Simulation summary

Cs2KRbAg2Sb2 (Pm) by PBEsol -> effective mass of electrons 0.56 m_0
KHBr2 (I4/mcm) by PBEsol -> calculated direct gap E_g,dir 4.427 eV
iron sulfide (Fe5S4) (I4/m) by PBEsol -> minimum optical phonon frequency ω_min at the Γ point (imaginary modes negative) 162.8 cm^-1
CaBiS3 (C2/m), on the lattice of CaBiSe3 by PET-OMAD-S (machine-learned potential) -> minimum optical phonon frequency ω_min at the Γ point (imaginary modes negative) -54.39 cm^-1